According to r2SCAN+rVV10, HfCp2Cl2 adsorbed on bare β-Mo2N(001) (associative (non-dissociative) adsorption at 0.69 nm⁻²) (remark: the surface is metastable, as it has a lower form; at best metastable, as a reacted form is lower in r2SCAN+rVV10) has a d_min(Hf_ads-Mo_surf) of 3.44 Å, a d_min(C_ads-Mo_surf) of 2.55 Å, a d_min(Cl_ads-Mo_surf) of 2.46 Å, a d_min(H_ads-Mo_surf) of 2.10 Å, a largest-magnitude change in Hf-Cl bond length on adsorption (signed) of 0.360 Å and a largest-magnitude change in Hf-C bond length on adsorption (signed) of 0.076 Å. According to r2SCAN+rVV10//rev-vdW-DF2, CNH₂* → NH₂* + C* on Si-terminated NiSi₂(111) (remark: the same calculation in rev-vdW-DF2 missed its lab check) has a barrier height from the adsorbed reactant to the transition state of 0.95 eV. At the LC-ωPBE-D3(BJ)/SMD//B3LYP-D4 level, the oxidation of the Ge–Si bond in the SiGe cluster model GeH₂(SiH₃)-SiH₃ by HO₂⁻ in water (6 additional explicit water molecules, 1 M etchant, stepwise oxidation) (remark: this method missed its lab check; ωB97M-V's barriers for Ge and SiGe are far above those from measured etch rates) shows a ΔG‡ at 25 °C (maximum rise in G from the reactants or any prior minimum) of 81.1 kJ mol⁻¹ and a common logarithm of the transition-state theory (TST) rate per bond per second in 1 molar etchant at 25 °C of -1.4. According to DFT (r2SCAN), Ga,Ta-codoped polar orthorhombic Hf₀.₅Zr₀.₅O₂ (Pca2₁) with 6.25% Ga and 6.25% Ta on the cation sites (stress-free cell, one SQS of composition Hf₁₄Zr₁₄Ga₂Ta₂O₆₄, uniform +P to -P reversal, polar ↔ spacer layers) (remark: the same calculation in r2SCAN+rVV10 missed its lab check; another path to the same state is lower; real films switch at far lower fields) has an intrinsic coercive field from the maximum slope of the switching path, forward of 10.4 MV/cm and an intrinsic coercive field from max. dE/dP along the path, backward switching of 9.5 MV/cm. According to DFT (r2SCAN), Ge on Ga's site next to interstitial O in β-Ga2O3 (C2/m) (charge +1, on the Ga site with 6 O at 1.94 to 2.08 Å and the O site with 3 Ga at 1.84 to 1.94 Å) (remark: such values missed their lab check) has an O 1s binding energy shift relative to defect-free bulk in the initial-state approximation (single atom 0.9 Å from the defect centre) of 1.81 eV, an initial-state chemical shift of the oxygen 1s binding energy, referenced to the perfect host, for the atom with the 3rd highest value among 3 distinct kinds located 2.0 Å from the centre of the defect of 0.56 eV, an initial-state ΔEB(O 1s) w.r.t. perfect crystal (one atom at r = 2.0 Å from defect center, 2nd highest value of 3 site types at this r) of 0.73 eV, an initial-state ΔEB(O 1s), defective minus perfect crystal, for a single atom 2.0 Å from the defect centre (highest signed value of 3 site types there) of 2.34 eV, an O 1s binding energy shift relative to defect-free bulk in the initial-state approximation (single atom 2.2 Å from the defect centre) of 0.94 eV and an O 1s binding energy shift relative to defect-free bulk in the initial-state approximation (single atom 2.3 Å from the defect centre) of 1.00 eV. According to DFT (r2SCAN), the Zn–B complex (Zn_Si–B_Si) in diamond cubic Si (Fd3̄m, cubic) (lowest-energy structure taken separately for each charge) (remark: the spin is unsure) has a defect relaxation volume for q = 0 of -9.4 Å^3, a (dE_f/dε_∥)_min over orientations, (001) biaxial strain, tension positive, q = 0 of 35 meV/%, a maximum dE_f/dε over defect orientations for biaxial tensile strain in the (001) plane, charge state 0 of 90 meV/%, a minimum ∂E_form/∂ε over orientations, uniaxial tension along [110] with lateral relaxation, charge state 0 of -20 meV/% and a highest slope of formation energy vs. tensile strain among defect orientations, uniaxial stress along [110], charge 0 of 47 meV/%. According to scalar-relativistic Hartree-Fock, the chlorine–krypton neutral-atom pair in isolation (zero of energy at infinitely separated atoms, lowest electronic state obtained) (remark: not checked against measurements) has an interatomic potential at 1.8 Å of 7.815 eV, an interatomic potential at 2 Å of 4.133 eV, an interatomic potential at 2.2 Å of 2.212 eV, an interatomic potential at 2.4 Å of 1.197 eV, an interatomic potential at 2.6 Å of 0.647 eV and an interatomic potential at 2.8 Å of 0.347 eV. At the ωB97M-V//r2SCAN+rVV10 level, the reaction [C4H10O3P]H* + HfCl4 → [C4H10O3P]HfCl3* + HCl at a full inhibitor layer of butylphosphonic acid (bound by BuPO3H2 + OH* → PC4H10O3* + H2O; 4.5 per nm²), less one molecule per cell, on hydroxylated monoclinic ZrO2(-111), with 4.5 bridging OH per nm² (1.33 nm² cell) (remark: not checked against measurements; an unconfirmed saddle; the reference layer relaxed to a lower form) shows an apparent barrier (transition state vs. separated reactants) of 0.17 eV and a transition-state energy relative to the adsorbed state of 0.68 eV. According to B2GP-PLYP-D3(BJ)//ωB97X-D3(BJ), the gas-phase dissociative electron attachment e⁻ + HfF2(NMe2) → HfF2⁻ + NMe2 (remark: not checked against measurements) has a thermodynamic threshold energy at 0 K of 3.19 eV. At the RPBE ΔSCF on r2SCAN+rVV10 geometries level, a C atom (bonded to 3 H and C; C-C 1.53 Å; the highest in binding energy of 3 such) of gaseous N,N'-di-tert-butylacetamidine (HtBu-amd) (molecule in isolation) shows a binding energy Eb of the carbon 1s level with respect to the vacuum level on a scale anchored to one measured peak of 290.37 eV and a C 1s XPS peak shift in binding energy, referenced to C with 4 bonded H neighbours in CH₄ vapour of -0.47 eV. At the r2SCAN + a Boltzmann size-effect model level, LuSi (Cmcm, orthorhombic) (orientation-averaged, single crystal, diffuse surface scattering (p = 0)) (remark: not checked against measurements; its bulk resistivity comes from a calculation that missed its lab check) shows a square-wire resistivity at 295 K and 5 nm linewidth of 95.4 μΩ cm, a square-wire resistivity at 295 K and 10 nm linewidth of 62.5 μΩ cm, a square-wire resistivity at 295 K and 20 nm linewidth of 46.1 μΩ cm and a square-wire resistivity at 295 K and 50 nm linewidth of 36.7 μΩ cm. According to ωB97M-V//ωB97X-D3(BJ), the reactant complex of the gas-phase reaction Si(CH3)3(N(CH3)2) + Si(OOH)(OSiH3)3 → Si(CH3)3(OOSi(OSiH3)3) + HN(CH3)2 (singlet; second reactant: a molecular model of a hydroperoxide; surface modeled: silica) (remark: not checked against measurements) has an enthalpy relative to the separated reactants at 298 K of -55.0 kJ mol⁻¹.